First-principles data

Ga3 In1 Te4 [No. 156]; r2SCAN+D4; computed band gap: 0.7 eV
S5 Ta1 V1 [No. 107], at 0.5 GPa; DFT-PBEsol; computed band gap: 0.0 eV
Hf1 O6 Sr2 Zr1 [No. 123], on the lattice of Sr2HfTiO6; AM05; computed band gap: 3.6 eV
Zr2TaNb2N5 [R3m]; DFT-r2SCAN; computed band gap: 0.0 eV